{"formula": "EI fragmentation ZnF(NH2) + e⁻ → [NH2]⁺ + ZnF + 2e⁻ (gas phase)", "xc": "r²SCAN-D4//ωB97X-D3(BJ)", "remark": "not checked against measurements", "thermodynamic energy threshold E_thr at 0 K [eV]": 14.43}
{"formula": "Si dangling bond (two Si and one O back bonds) near the interface of HfO2 on Si(001) with a SiO2 interlayer", "case": "0.6 Å into the Si from interface 1, the upper (001) face of Si against SiO2, total charge 0, reaction: Si-H + HCl → Si-Cl + H2", "xc": "HSE06", "remark": "one path at one site in one model; the products have a lower arrangement; not checked against measurements", "reverse barrier [eV]": 1.81, "reaction energy ΔE_r (E_FS − E_IS) [eV]": 0.78}
{"formula": "unsupported (001) thin film of I41/amd anatase TiO2 with a thickness of 6 metal-atom layers", "case": "cell: 2×2, cell area: 57 Å², NH3 uptake: 1 per face per cell", "xc": "r²SCAN+rVV10", "remark": "not checked against measurements; these methods wrongly put other TiO2 phases below rutile", "energy relative to bulk rutile (P42/mnm) and isolated NH3 at 0 K [meV per cation]": 300.6, "energy of the parent bulk crystal relative to bulk rutile (P42/mnm) [meV per cation]": -4.3}
{"formula": "CHCCHC* on Al-terminated θ-CuAl2(001)", "xc": "rev-vdW-DF2", "remark": "this method missed its lab check; the surface itself rearranges", "formation energy relative to CH4(g) and H2(g) [eV]": 5.79}
{"formula": "a-Al2O3 slab with 7.2 surface OH per nm²", "case": "reaction MoCl5 → MoCl4* + Cl* at a full inhibitor layer of phenol (bound by phenol + OH* → C6H5O* + H2O; 3.6 per nm²), less one molecule per cell,, supercell area of 1.11 nm²", "xc": "r²SCAN+rVV10", "remark": "not checked against measurements; from a constrained structure, not a true saddle; one patch of a glass that a learned potential made; the slab has a lower form", "TS energy relative to separated reactants [eV]": -0.03, "reaction barrier from the adsorbed state [eV]": 1.28, "inhibitor-induced shift in transition-state energy (inhibited minus uninhibited surface, each at its best site) [eV]": 1.74}
{"formula": "4H-SiC", "case": "defect pair of the C self-interstitial and an O interstitial, 4H polytype, charge 0, C1 symmetry, local vibrational mode: the 4th highest of 6", "xc": "r2SCAN", "remark": "may lie within the host's longitudinal optical band", "harmonic wavenumber [cm-1]": 982, "vibrational frequency in the harmonic approximation with the defect's C labelled as ¹³C rather than ¹²C [cm-1]": 978}
{"formula": "W in the Σ5 (001) twist grain boundary of FCC Rh", "case": "Γ = 1/0.72 atoms/nm²", "xc": "r2SCAN", "remark": "this method missed its lab check", "E_seg at the most favorable segregation site, relative to a substitutional site in bulk Rh (negative if bound) [eV]": -0.17}
{"formula": "non-crystalline InGaZnO4", "case": "O atom (bonded to 2 In and 2 Ga; to 1 In and 2 Ga without the defect; 3.16 Å from the defect) at interstitial H (charge -1; as a hydroxyl; nearest metals In at 2.4 Å, Zn at 2.5 Å, Ga at 2.6 Å, Zn at 2.9 Å and In at 3.0 Å)", "xc": "LAK on r²SCAN geometries", "remark": "such values missed their lab check; a learned potential made the glass; the structure isn't a minimum in HSE06; it may ionize in a larger cell; metals trap two of the electrons, and in HSE06 such forms are almost never as stable as charge +1", "¹⁷O C_Q [MHz]": -2.42}
{"formula": "atomic aluminum adsorbed as a layer on Mo(321)", "case": "A = 1.11 nm²", "xc": "rev-vdW-DF2", "work function Φ at 16.2 nm⁻² [eV]": 4.65, "mean Bader charge per adsorbate at 16.2 per nm² [e]": 0.23}
{"formula": "gaseous Fe(acac)", "case": "name: (acetylacetonato)iron", "xc": "PBE0-D3(BJ)//ωB97X-D3(BJ)", "remark": "a ground state's spin is unsure", "electronic energy gap (quartet minus sextet) [eV]": 0.24}
{"formula": "single Ga atom on unsupported monolayer hexagonal BN with a six-atom ring hole passivated by 6 H, one per rim atom", "xc": "r²SCAN+rVV10", "remark": "not checked against measurements", "barrier to cross the sheet from its landing position [eV]": 0.87, "E_b for penetration through the sheet, from the most stable site [eV]": 1.02}
{"formula": "wurtzite GaN co-doped with Mg (8.33% of cation sites) and Ti (8.33% of cation sites)", "case": "cell and ions relaxed to zero stress, single Ga40Mg4Ti4N48 SQS cell", "xc": "PBEsol", "remark": "not checked against measurements", "stiffened longitudinal acoustic velocity along c [km/s]": 7.67}
{"formula": "unpassivated clean InN(10-10) surface", "case": "reaction Ga(CH3)3(g) → Ga(CH3)2* + CH3* (dissociative adsorption; Ga(CH3)2 goes to the N atom and CH3 to the In atom) at two bonded surface atoms (bare In and bare N), surface supercell of 1.61 nm²", "xc": "HSE06-D3(BJ)//r²SCAN+rVV10", "remark": "r2SCAN+rVV10 missed its lab check on barriers", "energy barrier measured from the adsorbed state [eV]": 0.06, "transition state energy with respect to the isolated reactants [eV]": -1.97, "reverse barrier [eV]": 0.77}
{"formula": "La2BiN", "sg": "P4/nmm, No. 129", "case": "r²SCAN geometry", "xc": "PBEsol", "remark": "without dispersion, so weakly bound layers or chains may lie too far apart; it has a gap, or nearly one, in some functional, so may be no metal", "⟨v_F⟩ [×10⁵ m/s]": 2.89}
{"formula": "(101) surface of α-cristobalite SiO2 with a single-silanol density of 4.9 nm⁻²", "case": "C atom (in C9H27N3Sn; bonded to H, 2 C and Sn) of reacted Sn(iPr)(NMe2)3 (turned into C9H27N3Sn (with H2 from the slab, on O)), coverage 0.61 × 10¹⁴ cm⁻²", "xc": "r²SCAN on r²SCAN+rVV10 geometries", "remark": "other products may be lower", "atoms-in-molecules (AIM) charge on C in the ground state [e]": -0.29, "Bader charge on core-ionised C, counting the hole's positive charge [e]": -1.15, "Bader electrons gained by the adsorbate upon core-hole creation (overestimates the charge transfer)": 0.11}
{"formula": "AlN(0001) with 0.75 ML NH2 and 0.25 ML NH3 together capping every top Al atom", "case": "C atom (in C2H3O2, which has no bond to the surface; bonded to 2 O and C) of reacted acetic acid (split into C2H3O2 (with no bond to the surface) and H (on N)), coverage 1.00 × 10¹⁴ cm⁻²", "xc": "r²SCAN ΔSCF on r²SCAN+rVV10 geometries", "remark": "not checked against measurements; the slab has an unscreened polarization field; other products may be lower", "C 1s binding energy shift relative to C bonded to 2 O and C in gas-phase AcOH [eV]": -3.64, "initial-state contribution to the C 1s core-level shift relative to C bonded to 2 O and C in gas-phase AcOH [eV]": -2.08, "final-state contribution to the C 1s core-level shift relative to C bonded to 2 O and C in gas-phase AcOH [eV]": -1.56}